With LDA+U, we obtain for orthorhombic MnPbO4 [Cmmm] (remark: without LO-TO splitting) a highest zone-center phonon of 710 cm-1.